Formula, Space group, Method, C11 [GPa], C12 [GPa], C13 [GPa], C22 [GPa], C23 [GPa], C33 [GPa]
CuRu2P4O14, P-1, DFT (r2SCAN), 151, 62.8, 62.6, 162, 66.3, 114
V2Ni3Pd, Pmm2, DFT (r2SCAN), 260, 225, 119, 284, 194, 361